We ran r²SCAN+rVV10 on the reaction O-H* + Mo(C6H6)2 → O-Mo(C6H6)(C6H6·H)* at a full inhibitor layer of (dimethylamino)trimethylsilane (bound by SiMe3(NMe2) + H* → SiC3H9* + C2H7N; 2.8 per nm²) on a-SiO2 (4.1 OH/nm²) (simulation cell cross-section 1.45 nm²) (remark: a spectator ligand has slipped on or left its metal; one patch of a glass that a learned potential made; the slab has a lower form) and found that its Bader atomic charge of the O atom taking part in the reaction, at the transition state is -1.49 e, its Bader atomic charge of the H atom taking part in the reaction, at the transition state is 0.29 e, its Bader atomic charge of the Mo atom taking part in the reaction, at the transition state is 1.28 e and its Bader atomic charge of the C atom taking part in the reaction, at the transition state is -0.20 e.